First-principles data

Formula; Symmetry; System; Method; Remark; Result
LiInHfBr6; R3, no. 146; gap: HSE06, wavelength: 589, thickness: 500; r2SCAN with independent particles and HSE06's gap, where absorption reaches 1 per μm; by direct transitions alone, 0.14 eV above the indirect gap; photon energy at which the absorption coefficient reaches 1 μm⁻¹ 3.48 eV
AgScP2Se6; P-31c, no. 163; -; the Bethe-Salpeter equation (on r2SCAN's bands); -; "first bright exciton's total oscillator strength 0.24 per nm³; singlet–triplet exchange splitting of the lowest exciton 68.2 meV; lowest bright exciton oscillator strength for optimally polarised light 0.4 per nm³; BSE binding energy of the lowest singlet exciton 0.245 eV; energy of the first bright exciton relative to the lowest singlet exciton 118 meV; offset above S1 of the lowest singlet exciton that is not optically dark 32 meV"
NaSbS2; P4122; -; a calculation of effective masses (r2SCAN on HSE06's structure, without spin-orbit coupling); -; "smallest principal effective mass of holes 0.70 m_e; maximum eigenvalue of the hole effective-mass tensor 1.06 m_e; splitting between the top two valence bands at the VBM 0.01 eV; minimum energy separation to the next conduction band for states near the CBM 0.48 eV; smallest separation ΔE_min to the next band for near-edge hole states 0.00 eV; larger of mean me* and mean mh* at the r²SCAN level 0.79 m_e"
NaLi3Zr2N4; P3m1; -; DFT (r2SCAN); -; "theoretical density 4.15 g cm⁻³; formation energy with respect to competing phases 55 meV atom⁻¹; cohesive energy 4.81 eV per atom"